First-principles data

## Ag6SiO8S [I41/amd]
HSE06 hybrid DFT results
calculated band gap: 0.91 eV